A neutral Pt antisite on the Ag site (Pt_Ag) in Zr₄PtAg (space group P4/mmm, #123) (relative to the pure elements, supercell of 24 atoms) was studied in MACE-MPA-0 (machine-learned potential), where its E_form equals -1.9 eV. A neutral missing Ba atom (V_Ba) in Ba₂ScP₂ (space group C2/c, #15) (relative to the pure elements, supercell of 30 atoms) was studied in PET-OMAD-S (machine-learned potential), where its E_form equals 0.5 eV.